r2SCAN run on triclinic SnTa2MoTeSe2S3 (P-1, No. 2) finished: V/N = 22.7 Å³ per atom
r2SCAN+rVV10 run on Li6Cu2ZnGe3 (Imm2) finished: transparency bandwidth above the lowest plasmon energy = 0.37 eV, photon-energy span of the hyperbolic band = 0.00 eV, CIELAB chroma = 41, CIELAB L* = 46, colour coordinate a* = 27, colour coordinate b* = -31